When N_O in monoclinic hafnia (on the O site with 4 Hf neighbours at a mean 2.20 Å, net spin 1 μB at charge 0 and 0 μB at charge -1, in a metastable form at charge 0) is calculated with DD-r2SCAN (remark: one charge is never the lowest (negative U); such values missed their lab check), the relaxation energy in charge state 0, from the equilibrium geometry of charge state -1 is 1.19 eV, the Huang-Rhys parameter for charge state 0, from the relaxed geometry of charge state -1 is 37, the effective phonon energy at charge 0, 0/-1 configuration coordinate is 27 meV, the relaxation energy in charge state -1, from the equilibrium geometry of charge state 0 is 1.35 eV, the Huang-Rhys parameter for charge state -1, from the relaxed geometry of charge state 0 is 37 and the effective phonon energy at charge -1, 0/-1 configuration coordinate is 32 meV.